crystal	case	theory	remark	result
strontium-doped HfO₂ in the polar Pca2_1 phase, Sr on 3.12% of cation sites with compensating V_O on 1.56% of O sites	(111) growth plane, -2% biaxial strain, disorder represented by a single quasi-random Hf₃₁SrO₆₃ supercell	r2SCAN	not checked against measurements	direction-averaged clamped-strain static permittivity 20.7; through-thickness static dielectric constant at fixed strain 22.6; mean optical dielectric constant 4.67; static dielectric constant for E ∥ a (long axis), clamped cell 18.5; strain-clamped static dielectric constant εbb 21.6; clamped static relative permittivity along the polar axis c 22.0
AlFI3 adsorbed on Al/Ir-terminated IrAl(110)	-	r²SCAN+rVV10//rev-vdW-DF2	the same calculation in rev-vdW-DF2 missed its lab check; a bond is so stretched that an adsorbate may be little more than its pieces; some starts fell apart, so it may be short-lived	ΔE_form (ref. Al(s), HF(g), HI(g), H₂(g)) -8.22 eV
hydroxylated alpha-phase Al₂O₃ (0001) with 15.3 × 10¹⁴ bridging OH groups per cm²	N atom (in C10H24MoN3; bonded to 2 C and Mo; accepting an H bond from O) of the adsorbed product of the step O-H* + Mo(NtBu)2(NMe2)2 → O-Mo(NtBu)2(NMe2)* + HNMe2, adsorbed at a surface density of 0.73 × 10¹⁴ per cm²	r²SCAN ΔSCF on r²SCAN+rVV10 geometries	not checked against measurements; the product may have lower forms	core-level N 1s binding-energy shift (relative to N bonded to 2 C and Mo in gaseous Mo(NtBu)2(NMe2)2) -0.27 eV; initial-state part of the N 1s shift (relative to N bonded to 2 C and Mo in gaseous Mo(NtBu)2(NMe2)2) 0.41 eV; final-state (screening) part of the N 1s shift (relative to N bonded to 2 C and Mo in gaseous Mo(NtBu)2(NMe2)2) -0.68 eV
the aqueous cleavage of the Si-O bond of Si(NH2)2(OH)-OSiH3 (a cluster model of silicon oxynitride) by water (helped by H3PO4)	3 further explicit waters, etchant at 1 mol/L, associative path	PBE0-D3(BJ)/SMD//B3LYP-D4	this method missed its lab check; the vibrations don't confirm a saddle	ΔG_TS1 referenced to the separate reactants (Si–O bond making and H transfer, T = 25 °C) 5.5 kJ/mol